Relaxed structures from a DFT study of In on P's site near the interface of Al2O3 on In-terminated InP(001)

They can include metastable forms and reference structures, such as a clean host or a free molecule. Learned potentials proposed many of the starting structures, and made any amorphous part.

A periodic cell (Al58H2In57O98P47, charge +2), relaxed in HSE06:
262
Lattice="11.8136 0 0 0 11.8136 0 0.3338 0.4991 31.6408" pbc="T T T"
In 0.435 0.128 0.087
In 11.189 6.806 0.069
O 7.829 10.925 0.132
In 5.911 0.148 0.43
In 3.107 2.865 0.58
In 11.607 4.263 0.917
In 8.856 9.381 1.002
In 2.941 9.092 1.088
P 4.587 4.713 1.581
P 7.479 1.782 1.661
P 7.425 7.429 1.762
P 1.349 7.423 1.893
P 10.69 10.767 1.935
P 1.621 1.432 1.983
P 4.66 10.532 2.077
In 6.002 3.267 3.145
In 9.007 0.329 3.215
In 3.061 6.053 3.245
In 0.149 3.006 3.363
In 6.061 8.94 3.435
In 0.141 9.126 3.392
In 3.142 0.158 3.52
In 8.709 6.362 3.626
P 7.583 10.55 4.707
P 10.406 1.697 4.837
P 4.66 1.754 4.757
P 1.64 4.559 4.752
P 7.463 4.571 4.804
P 4.497 7.508 4.799
P 10.492 7.604 4.837
P 1.629 10.503 4.912
In 6.082 0.195 6.223
In 0.107 0.209 6.292
In 3.122 3.139 6.27
In 8.982 3.162 6.335
In 0.174 6.046 6.257
In 5.992 6.085 6.312
In 3.094 9.016 6.342
In 8.985 9.115 6.301
P 1.608 1.69 7.72
P 10.467 4.648 7.742
P 7.491 7.604 7.709
P 4.583 10.554 7.709
P 7.504 1.662 7.75
P 4.546 4.612 7.766
P 1.589 7.549 7.752
P 10.463 10.548 7.763
In 3.075 0.198 9.195
In 8.982 0.202 9.242
In 6.032 3.144 9.232
In 0.126 3.152 9.217
In 3.07 6.093 9.234
In 8.979 6.139 9.201
In 0.111 9.045 9.22
In 6.021 9.073 9.216
P 4.527 1.686 10.669
P 10.463 1.682 10.684
P 1.566 4.653 10.683
P 7.505 4.66 10.656
P 4.553 7.574 10.671
P 10.448 7.585 10.687
P 7.494 10.537 10.681
P 1.57 10.553 10.654
In 6.032 0.236 12.136
In 3.042 3.173 12.128
In 8.987 3.192 12.125
In 3.019 9.035 12.093
In 11.918 0.195 12.184
In 6.04 6.119 12.171
In 11.911 6.114 12.189
In 8.958 9.05 12.152
P 4.505 10.524 13.488
P 1.544 1.755 13.608
P 7.499 1.75 13.578
P 4.528 4.633 13.595
P 10.438 4.629 13.649
P 1.559 7.622 13.64
P 10.394 10.533 13.626
P 7.534 7.566 13.66
In 3.073 12.036 14.92
In 6.02 9.148 14.976
In 8.945 0.268 15.063
In 5.981 3.159 15.084
In 3.042 6.095 15.052
In 11.804 9.016 15.128
In 11.872 3.172 15.18
In 8.99 6.059 15.18
P 4.628 7.572 16.438
P 1.442 10.729 16.367
P 4.652 1.472 16.459
P 7.299 10.758 16.456
P 10.414 1.638 16.642
P 7.458 4.568 16.636
P 1.59 4.684 16.584
P 10.512 7.446 16.734
In 2.986 9.1 17.447
In 8.819 9.1 17.524
In 3.042 2.918 17.662
In 6.334 6.415 17.952
In 0.334 0.431 18.144
In 8.839 2.964 18.153
O 1.488 7.95 18.342
In 6.029 0.345 18.445
In 0.495 6.157 18.429
O 7.288 8.101 18.575
O 1.484 2.03 18.781
O 7.723 1.42 19.148
O 4.403 3.325 19.166
H 9.604 3.999 19.303
O 2.658 10.15 19.286
O 8.585 10.237 19.327
O 3.304 5.985 19.671
Al 1.281 9.005 19.715
O 4.3 0.692 19.766
O 5.601 10.262 19.775
O 0.638 4.596 19.897
Al 7.098 9.297 19.874
Al 4.534 4.833 19.999
O 6.01 5.832 19.953
O 11.386 9.352 19.951
O 11.484 11.792 20.057
Al 1.073 2.925 20.23
Al 10.052 10.654 20.285
Al 3.94 10.856 20.302
O 11.696 6.96 20.603
Al 4.328 2.245 20.741
Al 7.904 1.45 20.95
O 11.369 2.468 21.031
O 6.194 2.212 21.147
Al 3.011 6.815 21.133
O 2.226 8.348 21.075
O 2.543 2.942 21.22
O 9.469 0.469 21.312
Al 0.376 5.507 21.372
O 7.092 8.248 21.351
Al 6.136 6.729 21.512
Al 10.918 8.345 21.456
O 4.685 4.043 21.597
O 9.529 9.549 21.569
Al 11.326 0.774 21.723
O 8.472 3.083 21.701
O 3.123 10.684 21.966
Al 10.197 3.27 22.124
Al 6.641 3.706 22.124
O 2.037 5.663 22.137
O 4.472 6.902 22.125
O 7.255 12.022 22.169
O 4.218 1.212 22.36
O 10.843 4.91 22.371
O 1.167 0.931 22.543
O 6.85 5.466 22.549
Al 3.01 4.087 22.572
O 9.792 7.4 22.597
Al 8.41 8.591 22.626
O 0.285 9.078 22.631
Al 2.106 9.285 22.587
Al 5.896 1.134 22.813
Al 8.895 11.577 22.999
Al 2.791 12.165 22.98
O 10.787 11.512 23.181
O 10.881 2.417 23.513
O 6.441 2.734 23.599
Al 10.141 6.03 23.605
O 1.547 3.744 23.734
O 2.836 8.131 23.746
O 8.462 10.018 23.799
Al 0.916 2.086 23.913
O 4.06 4.748 23.901
Al 3.76 6.58 23.927
Al 11.699 10.24 23.918
O 7.54 7.733 23.987
O 8.767 1.148 24.203
Al 7.106 6.054 24.244
O 1.701 10.338 24.205
O 8.836 5.232 24.47
O 6.08 0.506 24.602
O 2.724 1.21 24.553
O 11.606 6.38 24.565
Al 7.268 1.794 24.816
Al 1.096 5.143 24.785
O 5.25 6.878 24.829
Al 10.214 1.744 25.135
Al 2.288 8.965 25.202
Al 8.087 8.997 25.215
O 2.498 6.046 25.324
O 10.888 9.588 25.337
O 11.999 1.534 25.416
Al 4.949 4.519 25.401
O 6.68 4.791 25.436
O 6.265 9.601 25.536
O 9.344 7.644 25.753
Al 11.244 7.775 25.824
Al 8.423 4.192 25.92
Al 3.649 1.36 26.042
Al 5.299 8.214 25.992
Al 6.057 11.277 26.021
O 10.126 3.399 26.106
O 4.481 2.966 26.206
O 7.762 2.543 26.299
O 3.618 8.764 26.331
O 1.01 4.334 26.391
O 1.118 8.35 26.352
O 9.691 0.548 26.538
O 4.552 11.811 26.748
O 8.464 9.82 26.793
Al 10.178 10.572 26.767
Al 0.712 1.004 26.947
Al 2.509 5.246 27.031
O 4.36 5.33 26.979
O 12.051 11.195 27.111
O 10.963 6.481 27.156
Al 9.208 6.702 27.222
O 2.366 1.373 27.322
Al 11.443 3.664 27.271
O 6.403 7.541 27.251
O 6.922 12.091 27.413
O 8.479 5.122 27.47
Al 8.371 1.333 27.624
Al 2.517 8.133 27.706
Al 4.589 3.613 27.955
O 11.579 2.05 28.054
O 1.817 6.517 28.07
Al 7.503 8.993 28.144
Al 5.397 6.372 28.238
O 10.681 9.565 28.269
O 2.863 4.016 28.457
Al 11.979 6.253 28.535
O 4.05 7.577 28.54
Al 5.407 11.968 28.526
O 8.7 7.604 28.586
O 5.905 9.812 28.597
Al 0.374 10.347 28.612
O 4.716 2.009 28.683
O 5.924 4.656 28.681
O 1.904 9.472 28.845
O 8.275 2.764 28.935
Al 7.658 4.405 28.887
O 11.916 4.493 28.876
Al 3.078 1.416 28.954
O 9.216 0.488 29.104
O 3.73 11.643 29.319
Al 10.824 1.162 29.408
Al 9.849 8.608 29.518
Al 5.093 8.579 29.559
O 8.334 9.7 29.609
Al 1.575 3.744 29.672
O 11.332 7.363 29.654
O 11.935 11.654 29.799
O 6.055 7.129 29.917
Al 8.034 11.338 30.023
O 6.439 12.12 30.022
O 1.942 2.054 30.114
Al 2.901 10.334 30.05
O 8.02 4.841 30.595
O 4.071 9.242 30.78
O 10.78 2.158 30.865
In 8.832 2.865 31.042
O 10.247 8.836 31.25
O 1.812 4.461 31.268
O 2.088 10.822 31.507
H 4.733 2.2 31.593
In 6.742 6.198 31.615

A periodic cell (Al58H2In57O98P47, charge +1, net moment 1 μB), relaxed in HSE06:
262
Lattice="11.8136 0 0 0 11.8136 0 0.3338 0.4991 31.6408" pbc="T T T"
In 6.306 5.707 0.005
H 4.362 1.473 0.074
In 10.978 6.527 0.156
O 7.796 10.861 0.217
In 0.315 11.528 0.416
In 5.825 0.078 0.468
In 2.93 2.679 0.452
In 11.285 3.771 0.553
In 8.662 9.188 1.033
In 2.924 8.885 1.097
P 4.467 4.542 1.495
P 7.409 1.71 1.673
P 1.247 7.269 1.844
P 7.297 7.269 1.855
P 1.488 1.341 1.992
P 4.597 10.397 2.085
P 10.51 10.502 2.075
In 5.939 3.227 3.14
In 8.91 0.252 3.243
In 11.715 3.017 3.232
In 2.955 5.888 3.172
In 9.055 5.933 3.254
In 3.075 0.067 3.481
In 5.981 8.795 3.472
In 0.113 8.91 3.468
P 4.582 1.676 4.723
P 1.501 4.442 4.69
P 7.446 4.553 4.725
P 7.486 10.457 4.713
P 10.336 1.619 4.828
P 4.373 7.37 4.776
P 10.374 7.472 4.84
P 1.572 10.417 4.895
In 6.002 0.13 6.203
In 3.026 3.067 6.212
In 0.094 5.973 6.218
In 5.966 5.997 6.234
In 11.857 0.13 6.26
In 8.87 3.103 6.269
In 3.03 8.922 6.32
In 8.928 9.017 6.263
P 1.545 1.615 7.7
P 7.435 1.595 7.732
P 4.483 4.542 7.71
P 10.394 4.557 7.712
P 1.522 7.465 7.74
P 7.422 7.527 7.688
P 4.516 10.473 7.695
P 10.396 10.475 7.741
In 8.933 0.147 9.208
In 5.965 3.092 9.189
In 11.881 3.092 9.182
In 3.033 6.026 9.194
In 8.93 6.072 9.158
In 5.976 9.009 9.189
In 11.872 8.985 9.187
In 3.023 11.95 9.167
P 7.45 4.604 10.632
P 1.52 10.495 10.639
P 4.478 1.632 10.65
P 10.414 1.627 10.67
P 1.52 4.597 10.657
P 4.505 7.517 10.655
P 10.397 7.526 10.665
P 7.448 10.485 10.664
In 5.998 0.197 12.11
In 3.006 3.133 12.101
In 8.948 3.155 12.097
In 6.008 6.077 12.146
In 2.988 8.995 12.07
In 8.926 9.008 12.124
In 11.88 6.073 12.157
In 11.883 11.968 12.16
P 4.473 10.491 13.478
P 1.513 1.719 13.595
P 7.467 1.716 13.566
P 4.495 4.595 13.581
P 10.407 4.594 13.633
P 7.504 7.53 13.646
P 1.528 7.584 13.627
P 10.362 10.494 13.612
In 3.055 12.018 14.908
In 8.929 0.246 15.043
In 3.025 6.072 15.034
In 6.007 9.129 14.957
In 5.961 3.136 15.07
In 11.787 8.994 15.11
In 11.858 3.154 15.16
In 8.973 6.036 15.162
P 4.617 7.554 16.425
P 1.42 10.717 16.361
P 7.284 10.744 16.448
P 4.634 1.455 16.461
P 10.399 1.624 16.631
P 7.436 4.557 16.63
P 1.577 4.667 16.579
P 10.497 7.428 16.727
In 2.987 9.1 17.422
In 8.82 9.101 17.513
In 3.051 2.924 17.671
In 6.337 6.425 17.944
In 0.338 0.451 18.132
In 8.836 2.966 18.137
O 1.499 7.949 18.338
In 6.042 0.355 18.44
In 0.489 6.163 18.411
O 7.291 8.11 18.579
O 1.488 2.043 18.796
O 7.729 1.432 19.161
O 4.421 3.341 19.17
H 9.615 3.99 19.287
O 2.687 10.157 19.267
O 8.608 10.25 19.318
O 3.332 6.005 19.668
Al 1.303 9.017 19.701
O 4.323 0.716 19.779
O 5.624 10.285 19.779
O 0.648 4.619 19.9
Al 7.119 9.315 19.872
Al 4.559 4.851 20
O 6.039 5.846 19.955
O 11.418 9.386 19.953
O 11.501 11.825 20.056
Al 1.091 2.95 20.242
Al 10.071 10.681 20.28
Al 3.957 10.877 20.292
O 11.717 6.992 20.606
Al 4.351 2.267 20.754
Al 7.925 1.481 20.963
O 11.395 2.499 21.068
Al 3.034 6.841 21.125
O 2.244 8.373 21.067
O 6.219 2.248 21.165
O 2.568 2.974 21.221
O 9.49 0.499 21.317
Al 0.395 5.54 21.371
O 7.122 8.276 21.357
Al 6.164 6.756 21.506
Al 10.949 8.381 21.461
O 4.71 4.072 21.603
O 9.557 9.577 21.561
Al 11.36 0.795 21.72
O 8.503 3.113 21.721
O 3.138 10.724 21.949
Al 6.675 3.745 22.137
O 2.058 5.694 22.132
O 4.498 6.935 22.109
Al 10.227 3.304 22.165
O 7.287 12.072 22.204
O 4.241 1.242 22.383
O 10.874 4.948 22.387
O 1.193 0.974 22.567
Al 3.038 4.123 22.574
O 6.881 5.508 22.556
O 9.827 7.44 22.6
Al 8.446 8.631 22.632
O 0.311 9.119 22.646
Al 2.131 9.325 22.569
Al 5.92 1.178 22.839
Al 2.81 0.371 23.008
Al 8.933 11.628 23.018
O 10.824 11.555 23.175
O 10.91 2.481 23.572
O 6.475 2.78 23.617
Al 10.179 6.081 23.619
O 1.588 3.779 23.739
O 2.885 8.194 23.724
O 8.522 10.062 23.8
Al 0.941 2.126 23.944
O 4.098 4.799 23.898
Al 3.805 6.636 23.922
Al 11.739 10.296 23.929
O 7.597 7.787 24.002
O 8.816 1.176 24.246
O 1.751 10.407 24.182
Al 7.134 6.117 24.251
O 8.876 5.285 24.481
O 6.113 0.564 24.628
O 2.76 1.237 24.582
O 11.648 6.438 24.567
Al 7.314 1.842 24.834
Al 1.137 5.199 24.769
O 5.305 6.963 24.793
Al 10.247 1.804 25.197
Al 2.351 9.034 25.178
Al 8.156 9.057 25.23
O 2.532 6.125 25.288
Al 4.996 4.539 25.383
O 6.719 4.844 25.435
O 10.954 9.682 25.381
O 12.039 1.575 25.463
O 6.34 9.669 25.542
O 9.411 7.711 25.749
Al 11.307 7.845 25.829
Al 8.466 4.256 25.935
Al 5.36 8.282 25.977
Al 6.115 11.334 26.046
Al 3.698 1.389 26.064
O 10.178 3.465 26.147
O 4.53 2.999 26.194
O 7.82 2.603 26.301
O 1.181 8.43 26.326
O 3.679 8.852 26.303
O 1.066 4.402 26.375
O 9.742 0.624 26.619
O 8.543 9.882 26.808
Al 10.251 10.641 26.84
O 4.608 11.848 26.781
O 4.411 5.407 26.912
Al 0.757 1.08 27.01
Al 2.565 5.347 27.001
O 11.024 6.581 27.172
Al 9.266 6.777 27.226
O 6.461 7.603 27.23
O 12.082 11.285 27.231
Al 11.51 3.746 27.286
O 2.426 1.413 27.36
O 6.99 12.145 27.429
O 8.525 5.199 27.474
Al 8.414 1.411 27.682
Al 2.562 8.236 27.691
Al 4.638 3.664 27.931
O 1.866 6.615 28.042
O 11.661 2.146 28.127
Al 5.436 6.432 28.196
Al 7.58 9.073 28.161
O 2.938 4.139 28.402
O 10.744 9.637 28.367
O 4.1 7.657 28.491
O 5.949 4.72 28.629
Al 12.041 6.35 28.556
O 8.749 7.673 28.588
O 5.967 9.87 28.602
Al 5.495 11.994 28.56
O 4.795 2.062 28.668
Al 0.407 10.457 28.745
O 11.993 4.586 28.849
O 1.954 9.569 28.85
O 8.239 2.837 28.92
Al 7.671 4.492 28.881
Al 3.182 1.45 28.977
O 9.288 0.632 29.244
O 3.814 11.682 29.384
Al 10.896 1.349 29.546
Al 5.156 8.612 29.54
Al 1.675 3.854 29.617
Al 9.901 8.623 29.576
O 8.41 9.783 29.614
O 11.378 7.392 29.718
O 6.083 7.146 29.884
O 11.951 11.783 29.957
O 6.519 12.174 30.044
O 2.159 2.222 30.126
Al 2.984 10.35 30.083
Al 8.114 11.398 30.108
O 7.955 4.883 30.605
O 4.146 9.241 30.783
O 10.72 2.51 30.889
In 8.655 2.898 31.054
O 1.741 4.504 31.241
O 10.152 8.694 31.332
O 2.097 10.677 31.533

A periodic cell (Al58H2In57O98P47), relaxed in HSE06:
262
Lattice="11.8136 0 0 0 11.8136 0 0.3338 0.4991 31.6408" pbc="T T T"
In 8.947 3.065 0.049
H 4.308 1.61 0.059
O 7.74 10.945 0.119
In 11.164 6.929 0.223
In 0.271 11.77 0.209
In 5.814 0.315 0.318
In 2.709 2.816 0.398
In 8.71 9.359 0.932
In 3.016 9.186 1.022
In 10.98 4.444 1.264
P 4.428 4.569 1.464
P 7.426 1.748 1.692
P 7.366 7.37 1.75
P 1.432 7.506 1.818
P 1.435 1.425 2.034
P 10.544 10.68 2.007
P 4.703 10.618 2.063
In 5.93 3.211 3.104
In 3.026 5.997 3.143
In 8.911 0.341 3.255
In 8.917 6.218 3.399
In 6.023 8.921 3.394
In 0.156 9.093 3.378
In 3.092 0.185 3.466
In 0.049 3.072 3.462
P 7.469 4.584 4.698
P 4.46 7.462 4.746
P 7.537 10.506 4.73
P 4.603 1.745 4.775
P 1.653 4.566 4.781
P 10.486 7.583 4.816
P 10.368 1.641 4.898
P 1.619 10.5 4.9
In 6.04 0.175 6.203
In 0.159 6.044 6.236
In 6.015 6.071 6.221
In 0.092 0.171 6.298
In 3.112 3.143 6.287
In 8.914 3.159 6.286
In 3.079 8.982 6.292
In 8.975 9.075 6.268
P 7.467 1.65 7.742
P 1.587 1.677 7.727
P 4.571 4.623 7.75
P 10.434 4.63 7.715
P 7.474 7.578 7.694
P 4.55 10.524 7.701
P 1.577 7.54 7.751
P 10.441 10.51 7.768
In 3.057 0.18 9.179
In 8.962 0.192 9.21
In 6.016 3.137 9.22
In 11.908 3.145 9.19
In 3.072 6.083 9.205
In 8.964 6.12 9.175
In 0.099 9.026 9.213
In 6.009 9.055 9.187
P 4.511 1.673 10.664
P 10.443 1.67 10.675
P 1.554 4.644 10.662
P 7.495 4.647 10.657
P 4.543 7.565 10.667
P 10.432 7.565 10.684
P 1.555 10.54 10.658
P 7.478 10.526 10.669
In 6.021 0.226 12.121
In 3.025 3.164 12.109
In 8.977 3.182 12.117
In 3.012 9.025 12.083
In 8.946 9.042 12.135
In 6.03 6.11 12.158
In 11.905 6.1 12.173
In 11.901 12.003 12.17
P 4.496 10.516 13.487
P 1.532 1.747 13.603
P 7.489 1.74 13.575
P 4.513 4.625 13.586
P 10.431 4.62 13.647
P 1.549 7.612 13.636
P 10.382 10.523 13.622
P 7.524 7.559 13.655
In 3.064 12.031 14.915
In 3.033 6.088 15.047
In 6.015 9.142 14.97
In 8.937 0.261 15.06
In 5.97 3.154 15.074
In 11.797 9.009 15.122
In 11.869 3.167 15.176
In 8.984 6.055 15.174
P 4.624 7.566 16.435
P 1.435 10.724 16.369
P 4.647 1.465 16.454
P 7.293 10.75 16.457
P 10.414 1.628 16.638
P 7.447 4.566 16.631
P 1.581 4.683 16.585
P 10.509 7.439 16.734
In 2.983 9.095 17.444
In 8.82 9.097 17.528
In 3.039 2.915 17.656
In 6.33 6.415 17.958
In 8.839 2.959 18.143
In 0.329 0.426 18.156
O 1.491 7.946 18.347
In 6.033 0.338 18.448
In 0.492 6.155 18.445
O 7.288 8.101 18.577
O 1.488 2.024 18.779
O 7.747 1.401 19.127
O 4.399 3.321 19.155
H 9.613 4.016 19.267
O 2.674 10.136 19.287
O 8.6 10.231 19.327
O 4.297 0.682 19.745
O 3.317 5.985 19.666
Al 1.294 9 19.726
O 5.614 10.258 19.784
O 0.651 4.587 19.894
Al 7.114 9.292 19.889
Al 4.539 4.824 20
O 6.014 5.825 19.951
O 11.401 9.344 19.962
O 11.496 11.786 20.065
Al 1.079 2.913 20.235
Al 10.066 10.648 20.299
Al 3.95 10.849 20.309
O 11.695 6.942 20.595
Al 4.343 2.235 20.736
Al 7.919 1.427 20.937
O 11.366 2.462 21.006
O 6.209 2.191 21.101
Al 3.026 6.809 21.136
O 2.228 8.337 21.085
O 2.547 2.934 21.228
O 9.479 0.445 21.304
Al 0.389 5.494 21.375
O 7.106 8.229 21.352
Al 6.14 6.717 21.522
Al 10.928 8.33 21.464
O 4.7 4.017 21.584
O 9.528 9.518 21.559
O 8.489 3.064 21.67
Al 11.325 0.781 21.753
O 3.127 10.665 21.968
Al 10.207 3.261 22.122
Al 6.647 3.676 22.101
O 2.047 5.652 22.119
O 4.481 6.914 22.122
O 7.262 11.979 22.126
O 4.238 1.174 22.324
O 10.867 4.895 22.376
O 1.178 0.918 22.528
O 6.872 5.439 22.524
Al 3 4.084 22.587
O 9.818 7.38 22.611
Al 8.425 8.562 22.638
O 0.289 9.059 22.64
Al 2.105 9.27 22.608
Al 5.911 1.084 22.8
Al 8.899 11.54 22.994
Al 2.801 12.16 22.967
O 10.793 11.467 23.163
O 10.897 2.353 23.469
O 6.461 2.684 23.549
Al 10.191 6.019 23.631
O 1.539 3.743 23.762
O 2.809 8.108 23.768
O 8.475 9.982 23.801
Al 0.947 2.062 23.925
O 4.064 4.769 23.862
Al 11.705 10.218 23.938
Al 3.729 6.572 23.959
O 7.544 7.7 23.982
O 8.775 1.113 24.166
Al 7.199 6.005 24.213
O 1.71 10.325 24.215
O 8.879 5.186 24.435
O 2.73 1.25 24.51
O 6.097 0.453 24.56
O 11.633 6.358 24.612
Al 7.269 1.756 24.788
Al 1.103 5.108 24.884
O 5.216 6.844 24.857
Al 10.215 1.705 25.127
Al 2.3 8.963 25.237
Al 8.086 8.969 25.234
O 12 1.467 25.391
Al 4.962 4.651 25.383
O 6.714 4.801 25.409
O 2.525 5.98 25.387
O 10.911 9.57 25.362
O 6.266 9.581 25.522
O 9.359 7.606 25.755
Al 8.449 4.168 25.924
Al 11.266 7.764 25.885
Al 3.663 1.446 26.009
Al 5.309 8.191 26.022
Al 6.039 11.261 26.029
O 4.563 3.023 26.099
O 10.155 3.366 26.061
O 7.778 2.531 26.222
O 3.631 8.754 26.348
O 1.145 8.327 26.386
O 9.692 0.526 26.516
O 0.978 4.312 26.477
O 4.531 11.865 26.694
O 8.483 9.794 26.799
Al 10.185 10.562 26.793
Al 0.744 1 26.942
O 4.415 5.381 26.999
O 12.056 11.198 27.142
Al 2.536 5.13 27.165
O 10.995 6.533 27.235
O 6.454 7.515 27.234
O 2.369 1.483 27.258
Al 11.389 3.631 27.315
Al 9.23 6.694 27.253
O 6.9 12.119 27.37
O 8.54 5.105 27.457
Al 8.367 1.344 27.608
Al 2.519 8.093 27.745
Al 4.748 3.678 27.853
O 11.595 2.011 28.065
O 1.816 6.454 28.148
Al 7.516 8.972 28.16
O 3.029 3.825 28.345
Al 5.459 6.383 28.26
O 10.715 9.514 28.27
O 4.06 7.565 28.544
O 5.918 9.764 28.512
Al 5.33 12.159 28.479
O 4.851 2.104 28.603
O 6.043 4.685 28.637
Al 11.97 6.201 28.644
O 8.72 7.598 28.613
Al 0.389 10.335 28.637
O 8.427 2.734 28.762
O 1.953 9.522 28.842
Al 3.067 1.921 28.876
Al 7.757 4.303 28.903
O 11.694 4.449 28.935
O 9.2 12.21 29.069
O 3.619 11.952 29.264
Al 10.757 1.108 29.375
Al 5.079 8.624 29.526
Al 9.864 8.608 29.548
O 8.32 9.685 29.636
O 11.318 7.295 29.791
O 11.892 11.625 29.828
O 6.033 7.173 29.926
Al 2.93 10.555 29.976
Al 7.972 11.339 30.01
O 6.372 12.093 29.962
O 2.008 2.303 30.264
Al 0.579 3.397 30.251
O 7.941 4.846 30.602
O 11.082 2.216 30.732
O 4.112 9.44 30.693
O 10.32 8.996 31.232
O 2.108 10.896 31.487
O 1.145 4.423 31.565
In 6.632 6.162 31.599
